- CoAg, (11-20)-oriented slab, about 8 Å thick ({110} on the underlying cubic axes): DFT (LDA) DOS within ~0.2 eV of EF 1.260 states/eV per atom, spin polarization near the Fermi level -69.83 %, max. atomic spin moment ms 1.815 μB
- Li11Mg in P-6m2, neutral V_Li (site 3 of 6), 48-atom cell, Li-rich: rSCAN (remark: doubtful: it includes the strain energy of another functional's geometry) defect formation enthalpy ΔHf 0.6 eV
- LuNbO4 in P21: DFT-PBEsol (remark: doubtful: it includes the strain energy of another functional's geometry) formation energy per atom -3.2 eV per atom
- rutile TiO2 (101) surface, 7.4 Å film: DFT-PBEsol surface energy 1.3 J/m^2 [measured: TiO2 (rutile, P42/mnm): mean surface energy 2.2 J/m² (calorimetry)]
- TiSi2O6 in C2, N_O (site 3 of 3), 1 in 24: DFT-HSE06 calculated E_gap (HOMO-LUMO) 2.481 eV, net spin magnetisation per cell 1 μB, max. atomic spin moment ms 0.549 μB
- ZnO in P42/mnm: DFT-PBE calculated energy band gap 0.8 eV [measured: ZnO (phase not stated): band gap 3.37 eV (intrinsic ZnO)]
- Sc2TiSiO7 in Cm, (010) surface, 4.3 Å film: DFT (LDA) mean nearest-neighbour (NN) spacing 1.760 Å, distance between the top and bottom atomic planes of the slab 3.096 Å, closest atom–atom distance 1.606 Å
- NbMoS4 in Cm: DFT-PBEsol (remark: doubtful) DOS within ~0.4 eV of EF 0.433 states/eV per atom
- SiO2 in Pna21: DFT-HSE06 calculated energy band gap 7.5 eV [measured: SiO2 (quartz, P3121): band gap 9.0 eV (approximate)]
- HfTiS4 in P2/m, sheet, 3 layers: PBE+D3(BJ) (remark: doubtful: the result may have an error that comes from the set-up or the analysis) mean nearest-neighbour (NN) spacing 2.448 Å
- MgCdZn2S4 in Amm2, In_Mg, 1 in 4: PW91 calculated widest DOS gap near the Fermi level EF 1.623 eV, calculated E_gap (HOMO-LUMO) 0.000 eV
- MgZnSe2 in P3m1, neutral H_i, 36-atom cell, from the pure elements: DFT-PBEsol defect formation enthalpy ΔHf 1.9 eV